First-principles data

intermetallic Ir$_{3}$Ni$_{2}$ [I4/mmm, #139] by PET-OMat-S (machine-learned potential) → average volume per atom 13.1 A^3/atom
CrNi3Al2 [Cmmm], spins parallel by LDA → average volume per atom 11.3 A^3/atom